Computed values

[r²SCAN] Rb5Nb3OF18 [I4cm]: electron effective mass along [001] = 0.59 m0
[r²SCAN+rVV10] SnGeTe2 [Pm]: electron eff. mass (2° off the (100) normal) = 0.14 m0, conduction-band effective mass along b = 0.18 m0, electron effective mass along a direction 2° from [001] = 0.36 m0
[r²SCAN] SrCuVO4(OH) [P212121]: conduction-band effective mass along b = 9.0 m0, electron effective mass along [001] = 9.2 m0, electron effective mass along a = 40 m0
[r²SCAN] SrY2S4 [Pnma]: conduction-band effective mass along b = 0.34 m0, electron effective mass along [001] = 0.72 m0, electron effective mass along a = 1.2 m0